DFT results

- reduced-density amorphous InGaZnO4 (ρ = 4.75 g cm⁻³), Ga atom (with a share of the trapped electrons; neighbours O at 1.85, 1.87 and 1.92 Å; nearest metal In at 2.78 Å; 1.47 Å from the defect) at an O vacancy (charge 0; the missing O was bonded to 1 In, 1 Ga and 1 Zn; nearest metals Ga at 1.5 Å, In at 1.9 Å, Zn at 2.2 Å, Ga at 3.3 Å and Ga at 3.4 Å): LAK on r2SCAN geometries (remark: such values missed their lab check; a learned potential made the glass) quadrupole coupling C_Q of ⁷¹Ga -12.7 MHz, field-gradient asymmetry η 0.78